Computed values

## orthorhombic zinc diphosphide (space group Pna2_1)
HSE06 results
density-of-states mass of the holes in HSE06: 1.35 mₑ
complexity factor of the holes in HSE06: 3.9
hole mass in HSE06, in the lightest direction: 0.40 mₑ
hole mass in HSE06, in the heaviest direction: 0.69 mₑ
least vertical distance from the holes' band to the next, near its edge, in HSE06: 0.00 eV
assured complexity factor of the holes in HSE06: 2.2

## hexagonal Co2Fe3Th (space group P6/mmm)
r2SCAN results
formation energy: -0.04 eV/atom